First-principles data

Al1 Be1 In1 Te4 (I4̄) by HSEsol → calculated min. direct gap 1.90 eV, D_calc 5.31 g cm⁻³
Cl1 Lu1 O1 (C2/m) by DD-r2SCANH with spin-orbit coupling → energy by which the lowest direct gap exceeds the band gap with the DD-r2SCANH functional 0.03 eV